Computed values

r²SCAN run on orthorhombic Mn3BiSr3N3 [No. 69] finished: calculated band gap = 0.34 eV
r²SCAN+rVV10 run on TiRuS2I2 [Imm2] finished: net magnetic moment = 0.00 μB/atom